{"formula": "Re interstitial in a-Ta4N5", "case": "seeded in the largest open-volume sites and relaxed, site-averaged", "xc": "RPBE on r2SCAN geometries", "remark": "the same calculation in r2SCAN missed its lab check; a learned potential made the glass; the glass settled further at some sites; other atoms move most in some hops; single hops understate the barrier to diffusion", "barrier of the easiest single hop [eV]": 1.37, "solution energy at the easiest hop's saddle (against bulk Re) [eV]": 3.15}
{"formula": "Rh interstitial in a-Pd80Si20", "case": "seeded in the largest open-volume sites and relaxed, site-averaged", "xc": "RPBE on r2SCAN geometries", "remark": "the same calculation in r2SCAN missed its lab check; a learned potential made the glass; single hops understate the barrier to diffusion", "barrier of the easiest single hop [eV]": 0.85}
{"formula": "an extra W atom in amorphous TiSi", "case": "relaxed from the largest voids, mean over sites", "xc": "PBEsol on r2SCAN geometries", "remark": "the same calculation in r2SCAN missed its lab check; a learned potential made the glass; single hops understate the barrier to diffusion", "barrier of the easiest single hop [eV]": 1.65, "solution energy at the easiest hop's saddle (against bulk W) [eV]": 2.07}
{"formula": "Cu interstitial in a-MoN", "case": "seeded in the largest open-volume sites and relaxed, site-averaged", "xc": "PBEsol on r2SCAN geometries", "remark": "the same calculation in r2SCAN missed its lab check; a learned potential made the glass; some hops end in hardly any well; single hops understate the barrier to diffusion", "barrier of the easiest single hop [eV]": 0.93, "solution energy at the easiest hop's saddle (against bulk Cu) [eV]": 1.64}